First-principles data

| compound | symmetry | theory | result |
|---|---|---|---|
| BaRu2O6 | P-31m | r2SCAN meta-GGA | root mean square atomic displacement (Ba, ∥ c, 298 K) 0.081 Å; u_rms of Ba perpendicular to c at 298 K 0.108 Å; root mean square atomic displacement (Ru, ∥ c, 298 K) 0.086 Å; u_rms of Ru perpendicular to c at 298 K 0.069 Å; root mean square atomic displacement (O, ∥ c, 298 K) 0.108 Å; u_rms of O perpendicular to c at 298 K 0.095 Å |
| MnCo2Ga3 | P4/mmm | r2SCAN meta-GGA | root mean square atomic displacement (Mn, ∥ c, 298 K) 0.088 Å; u_rms of Mn perpendicular to c at 298 K 0.076 Å; root mean square atomic displacement (Co, ∥ c, 298 K) 0.083 Å; u_rms of Co perpendicular to c at 298 K 0.070 Å; root mean square atomic displacement (Ga, ∥ c, 298 K) 0.073 Å; u_rms of Ga perpendicular to c at 298 K 0.071 Å |
| ScIr3B4 | P63/m | r2SCAN meta-GGA | root mean square atomic displacement (Sc, ∥ c, 298 K) 0.060 Å; u_rms of Sc perpendicular to c at 298 K 0.060 Å; root mean square atomic displacement (Ir, ∥ c, 298 K) 0.052 Å; u_rms of Ir perpendicular to c at 298 K 0.053 Å; root mean square atomic displacement (B, ∥ c, 298 K) 0.073 Å; u_rms of B perpendicular to c at 298 K 0.073 Å |
| rhombohedral GdOF | - | r2SCAN meta-GGA | root mean square atomic displacement (Gd, ∥ c, 298 K) 0.065 Å; u_rms of Gd perpendicular to c at 298 K 0.064 Å; root mean square atomic displacement (O, ∥ c, 298 K) 0.077 Å; u_rms of O perpendicular to c at 298 K 0.075 Å; root mean square atomic displacement (F, ∥ c, 298 K) 0.087 Å; u_rms of F perpendicular to c at 298 K 0.091 Å |